Computed values

At the r2SCAN meta-GGA level, NdNiP in P6_3/mmc shows a temperature coefficient of resistivity at room temperature of 0.37 % per K, an electrical resistivity at 77 K of 7.2 μΩ cm, a ρ_wire (8 nm, 300 K, best of three axes) of 52 μΩ cm, a current-weighted electron mean free path at room temperature of 3.9 nm, a Drude lifetime τ_D at room temperature of 10 fs and an electronic thermal conductivity LσT at room temperature (Wiedemann–Franz) of 15 W/(m·K).
According to r2SCAN meta-GGA, ScHfN2 in P4/mmm has a temperature coefficient of resistivity at room temperature of 0.47 % per K, an electrical resistivity at 77 K of 0.78 μΩ cm, a ρ_wire (8 nm, 300 K, best of three axes) of 19 μΩ cm, a current-weighted electron mean free path at room temperature of 11 nm, a Drude lifetime τ_D at room temperature of 10 fs and an electronic thermal conductivity LσT at room temperature (Wiedemann–Franz) of 73 W/(m·K).
At the r2SCAN meta-GGA level, Mg2Cu3Si in P63/mmc shows a temperature coefficient of resistivity at room temperature of 0.39 % per K, an electrical resistivity at 77 K of 0.77 μΩ cm, a ρ_wire (8 nm, 300 K, best of three axes) of 12 μΩ cm, a current-weighted electron mean free path at room temperature of 22 nm, a Drude lifetime τ_D at room temperature of 23 fs and an electronic thermal conductivity LσT at room temperature (Wiedemann–Franz) of 100 W/(m·K).
At the r2SCAN meta-GGA level, Cu6AlGe in Pmm2 shows a temperature coefficient of resistivity at room temperature of 0.36 % per K, an electrical resistivity at 77 K of 1.0 μΩ cm, a ρ_wire (8 nm, 300 K, best of three axes) of 12 μΩ cm, a current-weighted electron mean free path at room temperature of 15 nm, a Drude lifetime τ_D at room temperature of 14 fs and an electronic thermal conductivity LσT at room temperature (Wiedemann–Franz) of 110 W/(m·K).
At the r2SCAN meta-GGA level, WSi in P4/nmm shows a temperature coefficient of resistivity at room temperature of 0.39 % per K, an electrical resistivity at 77 K of 1.7 μΩ cm, a ρ_wire (8 nm, 300 K, best of three axes) of 43 μΩ cm, a current-weighted electron mean free path at room temperature of 18 nm, a Drude lifetime τ_D at room temperature of 28 fs and an electronic thermal conductivity LσT at room temperature (Wiedemann–Franz) of 48 W/(m·K).
According to r2SCAN meta-GGA, Y2Ga6Al in P-3m1 has a temperature coefficient of resistivity at room temperature of 0.35 % per K, an electrical resistivity at 77 K of 4.0 μΩ cm, a ρ_wire (8 nm, 300 K, best of three axes) of 38 μΩ cm, a current-weighted electron mean free path at room temperature of 9.3 nm, a Drude lifetime τ_D at room temperature of 9.8 fs and an electronic thermal conductivity LσT at room temperature (Wiedemann–Franz) of 33 W/(m·K).
At the PBEsol + spin-orbit coupling level, Nb3Te in Pm-3n shows a temperature coefficient of resistivity at room temperature of 0.37 % per K, an electrical resistivity at 77 K of 4.5 μΩ cm, a ρ_wire (8 nm, 300 K, best of three axes) of 49 μΩ cm, a current-weighted electron mean free path at room temperature of 4.1 nm, a Drude lifetime τ_D at room temperature of 7.4 fs and an electronic thermal conductivity LσT at room temperature (Wiedemann–Franz) of 23 W/(m·K).
At the r2SCAN meta-GGA level, YRh4Ge6 in I-42m shows a temperature coefficient of resistivity at room temperature of 0.35 % per K, an electrical resistivity at 77 K of 12 μΩ cm, a ρ_wire (8 nm, 300 K, best of three axes) of 57 μΩ cm, a current-weighted electron mean free path at room temperature of 4.7 nm, a Drude lifetime τ_D at room temperature of 8.6 fs and an electronic thermal conductivity LσT at room temperature (Wiedemann–Franz) of 11 W/(m·K).
At the r2SCAN meta-GGA level, Sc2PdAl8 in P4/mmm shows a temperature coefficient of resistivity at room temperature of 0.40 % per K, an electrical resistivity at 77 K of 1.1 μΩ cm, a ρ_wire (8 nm, 300 K, best of three axes) of 21 μΩ cm, a current-weighted electron mean free path at room temperature of 14 nm, a Drude lifetime τ_D at room temperature of 18 fs and an electronic thermal conductivity LσT at room temperature (Wiedemann–Franz) of 65 W/(m·K).
According to r2SCAN meta-GGA, CaCu4In in F-43m has a temperature coefficient of resistivity at room temperature of 0.36 % per K, an electrical resistivity at 77 K of 2.5 μΩ cm, a ρ_wire (8 nm, 300 K, best of three axes) of 28 μΩ cm, a current-weighted electron mean free path at room temperature of 9.2 nm, a Drude lifetime τ_D at room temperature of 13 fs and an electronic thermal conductivity LσT at room temperature (Wiedemann–Franz) of 51 W/(m·K).
At the r2SCAN meta-GGA level, ScNiGa2 in Cmcm shows a temperature coefficient of resistivity at room temperature of 0.37 % per K, an electrical resistivity at 77 K of 2.8 μΩ cm, a ρ_wire (8 nm, 300 K, best of three axes) of 25 μΩ cm, a current-weighted electron mean free path at room temperature of 8.5 nm, a Drude lifetime τ_D at room temperature of 15 fs and an electronic thermal conductivity LσT at room temperature (Wiedemann–Franz) of 38 W/(m·K).
According to r2SCAN meta-GGA, A15 Nb3Si in Pm-3n has a temperature coefficient of resistivity at room temperature of 0.36 % per K, an electrical resistivity at 77 K of 17 μΩ cm, a ρ_wire (8 nm, 300 K, best of three axes) of 120 μΩ cm, a current-weighted electron mean free path at room temperature of 0.92 nm, a Drude lifetime τ_D at room temperature of 2.6 fs and an electronic thermal conductivity LσT at room temperature (Wiedemann–Franz) of 6.5 W/(m·K).